the reaction CO* → C* + O* on Ru(0001) precovered with 11.8 O per nm², 1.02 nm² cell by rev-vdW-DF2 → TS C···O distance (bond cleavage) 1.90 angstrom, ν_imag of the transition state (magnitude, slab frozen) 480 cm^-1, net QTAIM charge on the adsorbate in the transition state -0.91 e, ZPE difference between transition state and initial state -0.06 eV
HCO* → CH* + O* on Mo(110) by rev-vdW-DF2 → TS C···O distance (bond cleavage) 1.76 angstrom, ν_imag of the transition state (magnitude, slab frozen) 451 cm^-1, net QTAIM charge on the adsorbate in the transition state -1.40 e, ZPE difference between transition state and initial state -0.05 eV
the reaction CF3C(O)CC(O)CF(O)O* → CF3C(O)CC(O)CFO* + O* on Cu(111) by rev-vdW-DF2 → TS C···O distance (bond cleavage) 1.79 angstrom, ν_imag of the transition state (magnitude, slab frozen) 264 cm^-1, net QTAIM charge on the adsorbate in the transition state -2.02 e, ZPE difference between transition state and initial state -0.02 eV